| Formula | Symmetry | System | Functional | Remark | Result |
|---|---|---|---|---|---|
| hexagonal Hf3Zr3PtSb2 | No. 189 | +2% biaxial strain in the (0001) plane | DFT-HSE06 | - | density of states within about 0.2 eV of the Fermi level 0.389 states/eV per atom; mean in-plane stress, positive in tension 4.740 GPa |
| Pt3Te2 | R32 | +1.5% biaxial strain in the (11-20) plane | mBEEF | - | density of states within about 0.2 eV of the Fermi level 0.321 states/eV per atom |
| rhombohedral Ru7Co | No. 166 | - | PBEsol+SOC | - | density of states within about 0.2 eV of the Fermi level 1.428 states/eV per atom; largest spin moment on one atom 1.292 μB; largest orbital moment on one atom, in size 0.081 μB |
| cubic Co2LiSi | No. 225 | - | DFT (LDA) | - | density of states within about 0.2 eV of the Fermi level 0.576 states/eV per atom; mean Fermi velocity 3.857 10⁵ m/s; shear modulus (Hill average) 133.5 GPa; Young's modulus (Hill average) 329.6 GPa; elastic constant C11 359.3 GPa; elastic constant C12 130.5 GPa |
| CoFe6 | R-3m | - | vdW-DF2 | - | density of states within about 0.2 eV of the Fermi level 1.681 states/eV per atom |
| hexagonal RhCu7 | No. 187 | - | WC | - | density of states within about 0.2 eV of the Fermi level 0.411 states/eV per atom |
| Ba2IrRhAs2F2 | P-4m2 | - | vdW-DF3-opt2 | - | density of states within about 0.2 eV of the Fermi level 0.526 states/eV per atom |
| Ti3MoSi4 | Pm | -3% biaxial strain in the (001) plane | OFR2 | - | density of states within about 0.2 eV of the Fermi level 0.565 states/eV per atom |
| rhombohedral Rh3PtCu | No. 160 | at 2.5 GPa | DFT-r2SCAN | - | density of states within about 0.2 eV of the Fermi level 1.312 states/eV per atom |
| tetragonal Ti3Al4 | No. 139 | - | LDA (VWN) | - | density of states within about 0.2 eV of the Fermi level 0.802 states/eV per atom |
| trigonal Ni2CuIn2 | No. 164 | +1.5% biaxial strain in the (0001) plane | DFT-PBEsol | - | density of states within about 0.2 eV of the Fermi level 0.583 states/eV per atom; energy relative to the unstrained cell 4.495 meV/atom; mean in-plane stress, positive in tension 3.138 GPa |
| tetragonal NbTi6Mo | No. 123 | on the lattice of NbW6Mo | mBEEF | - | density of states within about 0.2 eV of the Fermi level 1.875 states/eV per atom |
| hexagonal Ni3In | - | -2.4% uniaxial strain along [0001] | DFT-HSE06 | - | density of states within about 0.2 eV of the Fermi level 0.356 states/eV per atom; spin polarisation near the Fermi level -31.74 %; largest spin moment on one atom 0.660 μB |
| UPt2Sn | P63/mmc | +2.4% biaxial strain in the (0001) plane, other dimensions held | WC | - | density of states within about 0.2 eV of the Fermi level 1.742 states/eV per atom; spin polarisation near the Fermi level 49.25 %; largest spin moment on one atom 1.434 μB |
| tetragonal Sc4Au3Zn | No. 123 | - | optB88-vdW | - | density of states within about 0.2 eV of the Fermi level 0.744 states/eV per atom |
| FeMn3Ni3 | R3m | -1.6% uniaxial strain along [0001] | DFT-r2SCAN | - | density of states within about 0.2 eV of the Fermi level 1.430 states/eV per atom; energy relative to the unstrained cell 3.784 meV/atom; uniaxial stress, positive in tension -7.598 GPa |
| hexagonal Nb4GaC2P | No. 187 | - | AM05 | - | density of states within about 0.2 eV of the Fermi level 0.374 states/eV per atom |
| tetragonal Ru4CoAu4 | No. 139 | -3.6% biaxial strain in the (100) plane | DFT-r2SCAN | - | density of states within about 0.2 eV of the Fermi level 0.807 states/eV per atom; spin polarisation near the Fermi level -17.18 %; largest spin moment on one atom 2.174 μB |
| SnTe | Pm-3m | at 4 GPa | DFT-r2SCAN | - | density of states within about 0.2 eV of the Fermi level 0.615 states/eV per atom; mean Fermi velocity 8.723 10⁵ m/s |
| monoclinic Re2MoTe6 | No. 12 | at 8 GPa | HLE17 | - | density of states within about 0.2 eV of the Fermi level 0.539 states/eV per atom |
| orthorhombic Cu2Te (copper(I) telluride) | No. 63 | +1% biaxial strain in the (010) plane | HSE06+D3(BJ) | - | density of states within about 0.2 eV of the Fermi level 0.301 states/eV per atom |
| hexagonal Nb6FeBi2 | No. 189 | -4.5% biaxial strain in the (11-20) plane, other dimensions held | DFT-PBEsol | - | density of states within about 0.2 eV of the Fermi level 0.679 states/eV per atom; energy relative to the unstrained cell 92.92 meV/atom; mean in-plane stress, positive in tension -20.14 GPa |
| CaCu4In | F-43m | at 4 GPa | DFT-HSE06 | - | density of states within about 0.2 eV of the Fermi level 0.324 states/eV per atom |
| V3Mn3Ge2 | Pmm2 | - | SG4 | - | density of states within about 0.2 eV of the Fermi level 0.793 states/eV per atom |
| CrCo2CuN | P4/mmm | on the lattice of CrCo2PdN | DFT-r2SCAN | - | density of states within about 0.2 eV of the Fermi level 0.757 states/eV per atom; spin polarisation near the Fermi level -15.31 %; largest spin moment on one atom 2.837 μB |
| monoclinic SiMnSe4 | No. 12 | +0.5% biaxial strain in the (100) plane | rVV10 | - | density of states within about 0.2 eV of the Fermi level 0.235 states/eV per atom; spin polarisation near the Fermi level -13.22 %; largest spin moment on one atom 2.853 μB; energy relative to the unstrained cell 0.365 meV/atom; mean in-plane stress, positive in tension 0.574 GPa |
| Mo2NiCo | P4/mmm | - | BLYP | doubtful | density of states within about 0.2 eV of the Fermi level 0.918 states/eV per atom; mean Fermi velocity 3.263 10⁵ m/s |
| rhombohedral BaBiSeS | No. 160 | on the lattice of CaBiSeS | DFT (LDA) | - | density of states within about 0.2 eV of the Fermi level 0.503 states/eV per atom; mean Fermi velocity 4.661 10⁵ m/s |
| monoclinic TaCu | No. 11 | on the lattice of TaRh | DFT-r2SCAN | - | density of states within about 0.2 eV of the Fermi level 0.821 states/eV per atom; mean Fermi velocity 3.758 10⁵ m/s; shear modulus (Hill average) 38.80 GPa; Young's modulus (Hill average) 106.7 GPa; Poisson's ratio (Hill average) 0.375; longitudinal speed of sound in a polycrystal 3.882 km/s |
| hexagonal K2Cd | No. 191 | on the lattice of K2Ag | BLYP | doubtful | density of states within about 0.2 eV of the Fermi level 0.739 states/eV per atom; mean Fermi velocity 4.855 10⁵ m/s |
| Zr2Ti2BiSb | I4mm | - | DFT-PBEsol | - | density of states within about 0.2 eV of the Fermi level 0.641 states/eV per atom; shear modulus (Hill average) 42.91 GPa; Young's modulus (Hill average) 115.0 GPa; elastic constant C11 157.9 GPa; elastic constant C12 100.6 GPa; elastic constant C13 92.51 GPa |
| tetragonal W6PtRh | No. 123 | at 3 GPa | DFT-PBEsol | - | density of states within about 0.2 eV of the Fermi level 0.871 states/eV per atom |